| Crystal | System | Functional | Remark | Result |
|---|---|---|---|---|
| bare W(110) surface | reaction [C7H5O2]* + MoCl5 → Cl* + [C7H5O2]MoCl4* at a full inhibitor layer of benzoic acid (bound by PhCOOH → C7H5O2* + ½ H2; 2.0 per nm²), 1.48 nm² cell | r2SCAN+rVV10 | not checked against measurements; from a constrained structure, not a true saddle | transition-state energy (relative to the separated reactants) -1.23 eV; activation barrier (from the adsorbed state) 0.69 eV |
| bare Ru(0001) | reaction Ru(tmm)(CO)3 → Ru(tmm)(CO)2* + CO* (Ru(tmm)(CO)3 = tricarbonyl(trimethylenemethane)ruthenium) at a full inhibitor layer of benzoic acid (bound by PhCOOH → C7H5O2* + ½ H2; 1.9 per nm²), 1.57 nm² cell | r2SCAN+rVV10 | not checked against measurements; the inhibitors move aside, over an unknown barrier; the top is only an upper limit; the top may be a constrained point on the way into the layer | transition-state energy (relative to the separated reactants) 1.07 eV; shift of the transition-state energy by the inhibitor (inhibited less uninhibited surface, each at its best site) 5.01 eV |